r²SCAN+U+rVV10 gives BaTiF₆ (Fm3̄m) a hole mass in the lightest direction of 14.02 mₑ, a hole mass in the heaviest direction of 14.02 mₑ, a distance from the holes' edge to the other spin's of 0.00 eV and a holes' distance to the next band at their edge of 0.00 eV.
the Boltzmann equation for a metal (r²SCAN, scaled by Ziman's formula, with PBEsol's spin-orbit correction) predicts that Hf₃GaC (Cmcm) has a phonon-limited resistivity at 77 K by Ziman's formula in r2SCAN, with any correction for spin-orbit coupling of 4.87 μΩ cm.
r²SCAN+U predicts that the (121) surface of NiGa2O4 (Imma) has a surface energy of 1.68 J/m2.
r²SCAN predicts that the (11-20) surface of HgZnTeS (R3m) has a surface energy of 0.26 J/m2.
r²SCAN predicts that Hf2TiC2 (C2/m) has a shear modulus of 132 GPa and a Young's modulus of 321 GPa.
r²SCAN predicts that MoPt₄ (I4/m) has a bulk modulus of 286 GPa.
linear response in r²SCAN predicts that Nb₄SiC₃ MAX phase has an electron-phonon coupling λ of 0.83.
rev-vdW-DF2 gives Ge₂Te₃ (R3̄) a net moment of 0.00 μB/atom.
HSE gives K₂HfO₃ (P6₃/mcm) a calculated band gap of 5.77 eV.
r²SCAN+rVV10 predicts that the (010) face of KLaNb₂O₇ (Amm2) has a surface energy of 1.02 J/m2.
r²SCAN gives Bi₂(SO₄)₃ (C2/c) a density of 4.83 g/cm³, an energy above competing phases of -38 meV/atom and a cohesive energy of 4.26 eV/atom. When Bi2(SO4)3 (phase not stated) is measured, the density is 5.08 g/cm³.
r²SCAN predicts that the (001) face of Hf₄Os₅Al (P4/mmm) has a surface energy of 2.92 J/m2.